TaRh (space group P4/mmm), (201) surface
functional: r2SCAN
WF: 4.40 eV